Simulation summary

Within r2SCAN on HSE06 geometries, Sc on Hf's site next to Sc on Hf's site in HfZrO4 (Pc) (polar orthorhombic phase, Hf and Zr in alternate (001) planes, charge -1, spin 1/2, about C1 symmetry, nucleus: Sc with 7 O at 2.06 to 2.30 Å, part of the defect, 2.25 Å from the atom with the most spin) (remark: transition-metal guests' couplings missed their lab check; this charge is never the stable one) is found to have an isotropic ⁴⁵Sc hyperfine coupling constant A_iso of -13.1 MHz and an anisotropic hyperfine constant b of ⁴⁵Sc (A∥ = a + 2b) of 0.51 MHz.